DFT results

We ran rev-vdW-DF2 on the band of the antisymmetric deformation of SiH3 bonded to O (2 modes per cell) at the reacting site after the step O-H* + SiH3(NiPr2) → O-SiH3* + HNiPr2 on (101)-oriented alpha-cristobalite SiO₂ with 4.9 Q3 Si-OH surface sites per nm² (cell area 1.6 nm²) (remark: such values missed their lab check in r2SCAN+rVV10; the product may have lower forms) and found that its harmonic freq. (intensity-weighted avg.) is 926 cm⁻¹.

We ran r2SCAN ΔSCF on a nearest-neighbor Ti_Hf–Oᵢ pair in baddeleyite-type HfO₂ (charge 0, on the O site with 3 Hf at 2.04 to 2.14 Å, atom: Hf with 8 O at 2.06 to 2.27 Å, 2.2 Å from the defect) (remark: such values missed their lab check, which had only other elements; the frozen core may make Hf's shifts 10 to 20% too large) and found that its ΔE_B(Hf 4f) relative to the perfect crystal is 0.23 eV, its initial-state term of ΔE_B(Hf 4f) (defective minus perfect crystal) is 0.29 eV and its ΔE_B(Hf 4f) due to final-state effects (vs. the pristine host) is -0.06 eV.

We ran DFT (r2SCAN) on Ti diffusion along the Σ9 (114)[1-10] symmetric tilt grain boundary in bcc W (remark: this method missed its lab check) and found that its E_m of the substitutional Ti–W vacancy pair along [1-10] is 2.57 eV, its E_m of the substitutional Ti–W vacancy pair along [22-1] is 2.70 eV, its migration energy of the Ti interstitial or interstitialcy along [1-10] is 1.52 eV and its migration energy of the Ti interstitial or interstitialcy along [22-1] is 2.43 eV.

When substitutional Mn on the Ru site at the [001](110) unstable stacking fault in cubic RuAl [Pm-3m] is calculated with DFT (r2SCAN) (remark: this method probably overstates the magnetism), the Bader charge on Mn at the site closest to the fault plane is 0.21 e, the d_min(Mn–X) at the site nearest the fault plane, X = any neighboring atom is 2.535 Å, the Bader charge of Mn far from the fault is 0.14 e and the distance between Mn and its closest neighboring atom, far from the fault is 2.671 Å.

When diffusion of interstitial H in hexagonal Hf [P6₃/mmc] is calculated with r2SCAN+rVV10 on rescaled r2SCAN geometries (remark: the same calculation in r2SCAN missed its lab check on activation energies), the classical energy barrier to three-dimensional migration (no ZPE) is 0.51 eV and the migration energy E_m for three-dimensional diffusion including r2SCAN ZPE is 0.47 eV.

When an O atom (bonded to 2 In, 1 Ga and 1 Zn; 3.59 Å from the defect) at an O vacancy holding one H (charge +1; as H on metal; the missing O was bonded to 2 In, 1 Ga and 1 Zn; nearest metals In at 2.0 Å, In at 2.2 Å, Zn at 2.5 Å, Ga at 2.8 Å and Zn at 3.6 Å) in amorphous In-Ga-Zn oxide (In:Ga:Zn = 5:1:3) is calculated with DFT (r2SCAN) (remark: such values missed their lab check; a learned potential made the glass; the structure isn't a minimum in HSE06), the ¹⁷O quadrupolar coupling constant C_Q is 2.44 MHz and the η_Q is 0.52.

We ran harmonic transition-state theory on r2SCAN+rVV10//rev-vdW-DF2 on SiBrCl* → SiCl* + Br* on the Si-terminated C54-TiSi₂(111) surface (remark: the same calculation in rev-vdW-DF2 missed its lab check on barriers; the saddle has no imaginary mode on a rigid slab; the saddle is mainly another motion than the bond's breaking) and found that its log10 of the forward rate coefficient in s⁻¹ at 200 °C is 6.9, its log10 of the forward rate coefficient in s⁻¹ at 300 °C is 7.9, its log10 of the forward rate coefficient in s⁻¹ at 400 °C is 8.6 and its lg(k_rev/s⁻¹) at 300 °C, site-normalised, unit coverages is 8.4.

When the reaction Al(N(CH3)2)F2* → AlF2* + N(CH3)2* on Al-terminated γ-TiAl(110) is calculated with rev-vdW-DF2 (remark: this method missed its lab check), the barrier height from the adsorbed reactant to the transition state is 0.97 eV and the transition-state energy relative to the gas-phase reactant is -1.55 eV.

When an N atom (bonded to 2 C and Si, and to Ru of the surface) of intact adsorbed trimethyl(pyrrolidino)silane on pristine Ru(0001) (surface concentration Γ = 0.99 nm⁻²) is calculated with PBEsol ΔSCF on r2SCAN+rVV10 geometries (remark: its lab check passed, but had no case like this), the E_B(N 1s) (E_F = 0, calibrated to one experimental line) is 399.14 eV.

When a Zn atom (neighbours O at 1.90, 1.94, 1.97 and 1.98 Å; nearest metal Zn at 2.81 Å) in amorphous Ga-Zn mixed oxide with a molar Ga-to-Zn ratio of 5:1 (no defects, quench #1) is calculated with r2SCAN ΔSCF (remark: not checked against measurements; a learned potential made the glass), the Zn 2p core-level shift (CLS) from the mean Zn binding energy in the pristine film is -0.54 eV.

When CH₂NC adspecies on the Si-terminated (011) surface of IrSi (cell axes b < a < c) is calculated with rev-vdW-DF2, the net charge of the adsorbed species by Bader analysis is -0.84 e, the change in work function due to adsorption of one adsorbate per 1.57 nm² is -0.04 eV and the highest unscaled harmonic adsorbate frequency ω_max is 3004 cm⁻¹.

We ran DFT (r2SCAN) on F_O in amorphous In-Ga-Zn-O (In:Ga:Zn = 1:1:4) (charge -1, as a fluoride ion, with two electrons trapped near it, with F bonded to In at 2.12 Å, Zn at 2.16 Å) (remark: a learned potential made the glass; in a larger cell the conduction band may take its electrons) and found that its harmonic wavenumber of the highest localised defect vibration (host immobilised) is 350 cm⁻¹ and its Bader charge q_Bader of that F is -0.81 e.

We ran HISS on a vacancy of Ge next to interstitial H in diamond-cubic Ge [Fd-3m] (net spin 1 μB at charge 0 and 0 μB at charge -1) (remark: the spin is unsure; this method missed its lab check) and found that its (0/-) level relative to the valence band maximum is 0.40 eV and its (0/-) level's depth below the conduction band minimum is 0.66 eV.

We ran hybrid DFT (HSE06) on a nearest-neighbor v_O–v_Zr pair in monoclinic ZrO₂ (charge -1, spin 1/2, on the O site with 3 Zr at a mean 2.09 Å, about C1 symmetry, nucleus: Zr with 7 O at 2.06 to 2.26 Å, 2.22 Å from the atom with the most spin) (remark: this charge is never the stable one; the isotropic part is numerically unsure by about 3 MHz; the isotropic part lacks core polarization) and found that its ⁹¹Zr principal hyperfine coupling constant of smallest magnitude is 11.8 MHz, its zirconium-91 principal hyperfine coupling (intermediate in magnitude) is 12.1 MHz and its ⁹¹Zr principal hyperfine coupling constant of largest magnitude is 12.8 MHz.

We ran DFT (r2SCAN) on a Ga atom (neighbours O at 1.81, 1.83 and 1.88 Å; H at 1.65 Å; nearest metal Ga at 3.11 Å; 1.65 Å from the defect) at an O vacancy holding one H (charge +1; as H on metal; the missing O was bonded to 3 In and 1 Ga; nearest metals Ga at 1.9 Å, In at 2.2 Å, In at 2.4 Å, In at 2.6 Å and Zn at 3.3 Å) in amorphous InGaZnO4 of low density (5.53 g/cm³) (remark: not checked against measurements; a learned potential made the glass; includes a lasting rearrangement of the glass; without the cell's charged background, about 0.2 eV higher per unit of positive charge; with the core hole its sign may differ) and found that its initial-state Ga 1s core-level shift (CLS) from the mean Ga binding energy in the defect-free film is 0.10 eV and its initial-state gallium 1s core-electron binding energy minus that of the same atom without the defect is 0.36 eV.

When an O atom (bonded to 3 In and 1 Zn; to 2 In and 1 Zn without the defect; 3.01 Å from the defect) at an O vacancy holding one H (charge +1; as H on metal; the missing O was bonded to 2 In and 1 Zn; nearest metals In at 2.0 Å, Zn at 2.1 Å, In at 2.2 Å, In at 3.1 Å and Zn at 3.7 Å) in amorphous In-Zn mixed oxide with a molar In-to-Zn ratio of 1:1 is calculated with LAK on r2SCAN geometries (remark: such values missed their lab check; a learned potential made the glass), the ¹⁷O quadrupolar coupling constant C_Q is 1.38 MHz.

When an F atom (bonded to 2 Al of the surface) of reacted SF6 (split into F3S (on Ni) and 3 × F (on Al)) on clean NiAl(110) (surface concentration Γ = 1.08 nm⁻²) is calculated with PBEsol ΔSCF on r2SCAN+rVV10 geometries (remark: not checked against measurements; other products may be lower), the F 1s CLS vs. S-bonded F in gas-phase SF₆ (WF of the adsorbate-free surface added) is -5.14 eV.

We ran transition-state theory on r2SCAN+rVV10 on the reaction SiCl2(g) + Cl* → SiCl3* (insertion in a surface bond) at a surface Si atom that is rebonded to a step on chlorine-covered silicon (001)-2×1 surface containing rebonded SB steps (4.73 nm² surface cell) (remark: not checked against measurements) and found that its log₁₀ of the first-order rate constant for reaction from the adsorbed state, in s⁻¹, at 800 °C is 9.8 and its log₁₀ of the first-order rate constant for reaction from the adsorbed state, in s⁻¹, at 1000 °C is 10.3.

We ran rev-vdW-DF2//r2SCAN+rVV10 on the reaction Al* + 3 HCOOH(g) → Al vacancy holding 3 H + Al(HCOO)3(g) at a top Al atom (originally bonded to 3 O) on amorphous Al₂O₃ at zero adsorbate coverage (1.11 nm² surface cell) (remark: r2SCAN+rVV10 missed its lab check on which materials etch; one patch of a glass that a learned potential made) and found that its ΔE_rxn per atom removed (overall reaction) is -2.59 eV.

We ran HISS on N_O in amorphous In-Ga-Zn-O (In:Ga:Zn = 1:1:2) (at an O site with original bond lengths of 1.86 and 1.88 Å (Ga–O) and 1.99 Å (Zn–O)) (remark: a learned potential made the glass; not checked against measurements, and a related check on crystals missed; a single hole may be bound too weakly; one site in one model; includes a lasting rearrangement of the glass) and found that its effective U of the defect is 1.20 eV.

When the reaction CH3* → CH2* + H* (decomposition of an adsorbed fragment; the group's H moves to a surface C atom that is bonded to its site) at two bonded surface atoms (Si-CH3 and bare C) on otherwise H-passivated 4H-SiC(11-20) (1.07 nm² surface cell) is calculated with ωB97M-V//r2SCAN+rVV10 with a CCSD(T) cluster correction (remark: r2SCAN+rVV10 missed its lab check on barriers), the activation barrier is 1.98 eV and the activation energy of the reverse reaction is 2.02 eV.

When the reaction Hacac* → acac* + H* on Al/Rh-terminated RhAl(110) (Hacac: acetylacetone (enol), acac: acetylacetonate) is calculated with harmonic transition-state theory on RPBE//rev-vdW-DF2 (remark: the reactant is unbound in this method, so this means little), the log10 of the forward rate coefficient in s⁻¹ at 200 °C is 10.4, the log10 of the forward rate coefficient in s⁻¹ at 300 °C is 10.9 and the log10 of the forward rate coefficient in s⁻¹ at 400 °C is 11.4.

We ran ωB97M-V/C-PCM//B3LYP-D4 on the aqueous reaction H2O2 + Si(OH)(SiH3)3 → H2O + Si(OH)(SiH3)2(OSiH3) (undissociated molecules at 1 mol/L in pure water, no explicit solvent) (remark: checked against only a few measurements) and found that its Gibbs free energy of reaction at 25 °C is -519.5 kJ mol⁻¹.

When cubic ZrZn [Pm-3m] is calculated with r2SCAN+rVV10//rev-vdW-DF2 (remark: not checked against measurements), the formation enthalpy at 298 K including harmonic vibrational contributions is -0.336 eV atom⁻¹.